Calculated properties

pristine (100) facet of Cu, ordered monolayer of the alkyne C14H26 (R-C≡CH → RCC* + ½ H2, R = dodecyl)
functional: r2SCAN+rVV10 on rev-vdW-DF2 geometries
remark: this kind of calculation missed its lab check
grafting density σ with minimum energy per molecule (σ = 3.94, 4.51 or 5.26): 3.94 molecules/nm²

uncoated TiN(100) substrate, ordered monolayer of the thiol C12H10S (R-SH → RS* + ½ H2, R = biphenyl-4-yl)
functional: optB88-vdW on rev-vdW-DF2 geometries
remark: this kind of calculation missed its lab check
grafting density σ with minimum energy per molecule (σ = 3.2, 3.74 or 4.48): 3.20 molecules/nm²

(0001)-oriented alpha-quartz SiO2 substrate with 9.7 geminal surface hydroxyls per nm², ordered monolayer of the aminosilane C12H29NSi (O-H* + R-SiMe2(NMe2) → O-SiMe2R* + HNMe2, R = octyl)
functional: BEEF-vdW on rev-vdW-DF2 geometries
remark: this kind of calculation missed its lab check
grafting density σ with minimum energy per molecule (σ = 1.95, 2.44 or 3.25): 1.95 molecules/nm²

hydrogen-terminated silicon (111) surface with a single hydrogen atom on every outermost silicon atom, ordered monolayer of the alkyne C6H10 (Si-H* + R-C≡CH → Si-CH=CHR*, R = butyl)
functional: optB88-vdW on rev-vdW-DF2 geometries
remark: this kind of calculation missed its lab check
grafting density σ with minimum energy per molecule (σ = 3.13, 3.91 or 5.21): 3.91 molecules/nm²

pristine (110) facet of Mo, ordered monolayer of the phosphonic acid C11H23O3P (R-PO(OH)2 → RPO3H* + ½ H2, R = undec-10-enyl)
functional: BEEF-vdW on rev-vdW-DF2 geometries
remark: this kind of calculation missed its lab check
grafting density σ with minimum energy per molecule (σ = 3.58, 4.09 or 4.77): 4.77 molecules/nm²

uncoated Cu2O(111) substrate, ordered monolayer of the carboxylic acid C7H5F9O2 (R-COOH → RCOO* + H*, R = 1H,1H,2H,2H-perfluorohexyl, H* on a surface anion)
functional: BEEF-vdW on rev-vdW-DF2 geometries
remark: this kind of calculation missed its lab check; a non-stoichiometric surface may be more stable; at one density or more, protons moved, so the layer isn't quite the equation's product; at one density or more, includes a rearrangement of the surface
grafting density σ with minimum energy per molecule (σ = 1.61, 2.15 or 3.23): 1.61 molecules/nm²

clean TiO2 anatase (101), ordered monolayer of the carboxylic acid C13H10O2 (R-COOH → RCOO* + H*, R = biphenyl-4-yl, H* on a surface anion)
functional: r2SCAN+rVV10 on rev-vdW-DF2 geometries
remark: this kind of calculation missed its lab check; at one density or more, protons moved, so the layer isn't quite the equation's product
grafting density σ with minimum energy per molecule (σ = 2.58, 3.45 or 5.17): 2.58 molecules/nm²

(-111) face of bare monoclinic HfO2, ordered monolayer of the carboxylic acid C12H24O2 (R-COOH → RCOO* + H*, R = undecyl, H* on a surface anion)
functional: rev-vdW-DF2
remark: this kind of calculation missed its lab check
most favorable packing density by energy per molecule (2.29 or 4.58): 2.29 molecules/nm²